[a hydrogen-like model (on r²SCAN's band mass)] n = 3 Ruddlesden–Popper Sr4Ti3O10, interstitial Si (remark: a hydrogen-like estimate): donor depth below E_c = 0.00 eV, energy separation between the deepest defect level and the nearest band edge = 0.02 eV
[r²SCAN, against HSE06's band edges] Na3Ca3AlP4 (P63mc), Fe incorporated on the Al sublattice: donor depth below E_c = 1.65 eV, acceptor CTL w.r.t. VBM = 1.60 eV, energy separation between the deepest defect level and the nearest band edge = 0.31 eV
[r²SCAN+rVV10, against HSE06's band edges] SiSeS (P21/c), Sc incorporated on the Si sublattice: donor depth below E_c = 2.69 eV, acceptor CTL w.r.t. VBM = 1.00 eV, energy separation between the deepest defect level and the nearest band edge = 1.00 eV
[r²SCAN, against HSE06's band edges] Ca2Ge7O16 (P-4b2), As incorporated on the Ge sublattice: donor depth below E_c = 1.40 eV, energy separation between the deepest defect level and the nearest band edge = 1.40 eV
[r²SCAN, against HSE06's band edges] LiNb3O8 (lithium triniobate) (P21/c), Zr incorporated on the Nb sublattice: donor depth below E_c = 3.54 eV, energy separation between the deepest defect level and the nearest band edge = 1.09 eV, acceptor CTL w.r.t. VBM = 1.09 eV, classical capture barrier = 1.33 eV, acceptor-related emission peak energy = 2.59 eV
[a hydrogen-like model (on r²SCAN's band mass)] CoSb2-type iridium pernitride, interstitial Al (remark: a hydrogen-like estimate): donor depth below E_c = 0.07 eV
[a hydrogen-like model (on r²SCAN+rVV10's band mass)] Bi4Te3S3 (R3m), I on Te's site (remark: a hydrogen-like estimate): donor depth below E_c = 0.00 eV, energy separation between the deepest defect level and the nearest band edge = 0.00 eV
[a hydrogen-like model (on r²SCAN's band mass)] CuHg2BSe4 (I-4), interstitial Zn (remark: a hydrogen-like estimate): donor depth below E_c = 0.00 eV, energy separation between the deepest defect level and the nearest band edge = 0.01 eV
[a hydrogen-like model (on r²SCAN+rVV10's band mass)] AgZnInSe3 (Cm), interstitial Mg (remark: a hydrogen-like estimate): donor depth below E_c = 0.01 eV, energy separation between the deepest defect level and the nearest band edge = 0.06 eV
[r²SCAN, against HSE06's band edges] ordered Ta0.5Nb0.5O2 (C2/m), interstitial Fe: donor depth below E_c = 0.56 eV, energy separation between the deepest defect level and the nearest band edge = 0.27 eV
[r²SCAN, against HSE06's band edges] β′-Mg9Si5, interstitial H: donor depth below E_c = 0.02 eV, energy separation between the deepest defect level and the nearest band edge = 0.02 eV, acceptor CTL w.r.t. VBM = 0.16 eV, formation energy of H_i⁺ at the VBM = 1.02 eV
[r²SCAN+rVV10, against HSE06's band edges] Mg4CdTe5 (P3m1), Si on Te's site: donor depth below E_c = 1.84 eV, acceptor CTL w.r.t. VBM = 1.04 eV, energy separation between the deepest defect level and the nearest band edge = 1.04 eV
[r²SCAN+rVV10, against HSE06's band edges] Ag2CdSiTeSe3 (Cm), interstitial F: donor depth below E_c = 1.20 eV
[r²SCAN, against HSE06's band edges] ε-vanadium oxyphosphate (Cc), Sn incorporated on the P sublattice: donor depth below E_c = 2.09 eV, acceptor CTL w.r.t. VBM = 1.22 eV, energy separation between the deepest defect level and the nearest band edge = 1.22 eV
[r²SCAN, against HSE06's band edges] YBiO3 (R3c), interstitial N: donor depth below E_c = 2.57 eV, acceptor CTL w.r.t. VBM = 1.81 eV, energy separation between the deepest defect level and the nearest band edge = 1.84 eV
[r²SCAN, against HSE06's band edges] ZnBeGe2N4 (I-4), W on Ge's site: donor depth below E_c = 1.09 eV, energy separation between the deepest defect level and the nearest band edge = 1.77 eV
[r²SCAN, against HSE06's band edges] HfO2 (Pca21), interstitial Ni: donor depth below E_c = 2.16 eV, energy separation between the deepest defect level and the nearest band edge = 2.61 eV, acceptor CTL w.r.t. VBM = 4.85 eV
[r²SCAN, against HSE06's band edges] MgBeSe2 (I-42d), Ge on Se's site: donor depth below E_c = 2.57 eV, acceptor CTL w.r.t. VBM = 2.10 eV, energy separation between the deepest defect level and the nearest band edge = 1.55 eV
[r²SCAN, against HSE06's band edges] Bi7Ta3O18 (C2/m), Pb on Bi's site: donor depth below E_c = 2.54 eV, energy separation between the deepest defect level and the nearest band edge = 1.00 eV, dopant acceptor level above the VBM = 1.00 eV
[r²SCAN, against HSE06's band edges] MgIn2N2 (R-3m), interstitial Ni: donor depth below E_c = 0.52 eV, energy separation between the deepest defect level and the nearest band edge = 0.52 eV
[r²SCAN+rVV10, against HSE06's band edges] BiSbTe3 (R3m), interstitial Fe: donor depth below E_c = 0.03 eV, energy separation between the deepest defect level and the nearest band edge = 0.27 eV
[r²SCAN, against HSE06's band edges] Sn5W8O22 (P63/m), In incorporated on the Sn sublattice: donor depth below E_c = 2.09 eV, acceptor CTL w.r.t. VBM = 0.98 eV, energy separation between the deepest defect level and the nearest band edge = 0.98 eV, photon energy ħω_max at the maximum of the defect emission band = 0.79 eV, classical capture barrier = 0.27 eV
[r²SCAN, against HSE06's band edges] Al2SnO5 (Cmcm), Cr incorporated on the Al sublattice: donor depth below E_c = 2.60 eV, energy separation between the deepest defect level and the nearest band edge = 2.50 eV
[a hydrogen-like model (on r²SCAN's band mass)] Zn2SnSiP4 (I-4), interstitial Li (remark: a hydrogen-like estimate): donor depth below E_c = 0.04 eV, energy separation between the deepest defect level and the nearest band edge = 0.04 eV
[r²SCAN, against HSE06's band edges] 2H-zinc sulphide, Fe incorporated on the Zn sublattice: donor depth below E_c = 2.35 eV, acceptor CTL w.r.t. VBM = 2.90 eV, energy separation between the deepest defect level and the nearest band edge = 1.09 eV
[r²SCAN+rVV10, against HSE06's band edges] Ag2CuPTe4 (I-4), interstitial Br: donor depth below E_c = 0.39 eV, acceptor CTL w.r.t. VBM = 0.09 eV, energy separation between the deepest defect level and the nearest band edge = 0.09 eV
[r²SCAN, against HSE06's band edges] FeGeSi30 (P1), interstitial Mg: donor depth below E_c = 0.49 eV, energy separation between the deepest defect level and the nearest band edge = 0.49 eV
[a hydrogen-like model (on r²SCAN's band mass)] Cu6Zn3Sn3Se4S8 (Cm), interstitial Ag (remark: a hydrogen-like estimate): donor depth below E_c = 0.01 eV, energy separation between the deepest defect level and the nearest band edge = 0.01 eV
[r²SCAN+rVV10, against HSE06's band edges] CdZn2Se3 (Cc), Bi incorporated on the Se sublattice: donor depth below E_c = 1.39 eV, acceptor CTL w.r.t. VBM = 1.20 eV, energy separation between the deepest defect level and the nearest band edge = 0.87 eV
[r²SCAN, against HSE06's band edges] Zr2ON2 (C2/m), Mn incorporated on the Zr sublattice: donor depth below E_c = 2.05 eV, acceptor CTL w.r.t. VBM = 1.59 eV, energy separation between the deepest defect level and the nearest band edge = 1.30 eV
[r²SCAN, against HSE06's band edges] Sr4Sn4O11 (P1), interstitial Li: donor depth below E_c = 0.65 eV, acceptor CTL w.r.t. VBM = 1.43 eV, energy separation between the deepest defect level and the nearest band edge = 0.65 eV
[r²SCAN, against HSE06's band edges] ZnIn2SnO6 (R3), Cu on In's site: donor depth below E_c = 2.11 eV, acceptor CTL w.r.t. VBM = 2.43 eV, energy separation between the deepest defect level and the nearest band edge = 0.86 eV